CsPbBr3 in I4/mcm, (100) surface plane, 12.5 Å film by PET-OMat-S (machine-learned potential) => E_surf 0.10 J m⁻²
ordered Cs0.5Rb0.5Cl0.5I0.5 in R3m, (11-20) surface plane, 10.2 Å film by DFT-PBE => electron affinity 1.63 eV
Al2PAs in R3m, (11-20) surface, 17.9 Å film by DFT-PBE => VBM depth below vacuum 5.44 eV
NaTlO2 in R-3m, substitutional N on the O site (NO), 1 in 14 by DFT-r2SCAN => computed maximum gap around the Fermi energy 0.549 eV, computed energy separation between the highest filled and lowest empty states 0.549 eV
Mg2ZnO3 in P-3m1, neutral O vacancy (VO) (next to 6 Mg), 24-atom cell by PBE+D3(BJ) => computed energy separation between the highest filled and lowest empty states 1.095 eV
VMoH in Cm by DFT-r2SCAN => density of states N(E) averaged over approximately EF ± 0.2 eV 0.365 states/eV per atom, mean Fermi speed 5.639 10⁵ m/s
Ti3CN2 in P-3m1, Se substituting for N, 1 in 8 by DFT-r2SCAN (remark: doubtful: the average over energy may be far from the value at the Fermi level itself, and can even change the other way) => density of states N(E) averaged over approximately EF ± 0.4 eV 0.363 states/eV per atom
Ti3Nb2C2N3 in R3m by DFT-PBE => density of states N(E) averaged over approximately EF ± 0.4 eV 0.394 states/eV per atom
SnSi2CGe2 in Imm2, (100) surface plane, 5.4 Å film by DFT-PBEsol => electron work function 4.73 eV
PbFCl in Pmmn, substitutional Se on the F site (SeF), under -2% of biaxial strain in the (100) plane, 1 in 8 by DFT-PBEsol => total magnetization of the cell 0.930 μB, largest on-site spin moment 0.357 μB
CoCuGe2 in Pmn21, (100) surface plane, 3.5 Å film by DFT-PBEsol => electron work function 4.71 eV
ZrAlB4 in Pmmm, substitutional O on the B site (OB) (site 1 of 2), 1 in 16 by DFT-PBEsol => density of states N(E) averaged over approximately EF ± 0.4 eV 0.201 states/eV per atom
ordered WS1.5Se0.5 in Cm, ultrathin sheet, 1 layer by DFT-PBEsol (remark: doubtful) => electron affinity 3.56 eV
ordered HfSSe0.5Te0.5 in P3m1, neutral Se vacancy (VSe), 24-atom cell, from the pure elements by rVV10 => defect formation energy 3.78 eV
H4PF in P63mc, O substituting for F, 1 in 6 by DFT (LDA) (remark: doubtful: it includes the strain energy of another functional's geometry) => substitution energy E_sub 2.05 eV
PbCdSSe in R3m by DFT (LDA) => bulk modulus 66 GPa
IrCu in R-3m, (11-20) surface, 6.7 Å film by vdW-DF-cx => computed E_gap 0.00 eV
ordered In0.75Ga0.25P in Amm2 by MACE-MPA-0 (machine-learned potential) => isotropic shear modulus μ (Hill approximation) 30.82 GPa, polycrystalline Young's modulus (Hill) 80.52 GPa, ν_VRH 0.306, empirically predicted hardness HV 4.653 GPa, polycrystalline longitudinal elastic wave velocity vl 5.000 km/s, aggregate shear-wave velocity VS 2.641 km/s
ordered Zr0.5Ti0.5Se2 in P2/m, substitutional Bi on the Se site (BiSe) (next to 2 Ti and 1 Zr), under -1.5% of biaxial strain in the (100) plane, 25% Bi by PBE+D3(BJ) => density of states N(E) averaged over approximately EF ± 0.4 eV 0.547 states/eV per atom
Ca2Cu in Pnma, (010) surface plane, 4.1 Å film by DFT-PBEsol => E_surf 0.69 J m⁻²
Zr4CuHg in P4/mmm, (101) surface plane, 9.3 Å film by vdW-DF-cx => computed E_gap 0.00 eV
Mo3TaS6Se2 in P3m1 by PBE+D3(BJ) => unit-cell parameter a 3.220 Å, unit cell dimension c 24.36 Å
ordered Sn0.2Si0.8C in R3m by GFN1-xTB (tight binding) => average volume per atom 11.7 Å³/atom
ordered Si0.5Ge0.5 in Pmma, (001) surface plane, 16.6 Å film, hydrogen-capped by HSEsol => computed minimum direct band gap 1.417 eV